| formula | system | theory | remark | net atomic charge on the attacked S (Bader) [e] | Bader charge of the leaving sulfur [e] | net atomic charge of the molecule's Br from Bader analysis [e] | Bader charge on the transferred H atom [e] |
|---|---|---|---|---|---|---|---|
| amorphous GeS2 | reaction S-S + HBr → S-Br + H-S of one molecule with one S-S bond, at one 2.06 Å bond picked for a low transition state, with the attacked S bonded to 1 S and 1 Ge, and the leaving S to 2 S at an angle of 107° to the bond, in the product | r2SCAN+rVV10 | a learned potential made the glass | -0.22 | 0.03 | -0.15 | 0.01 |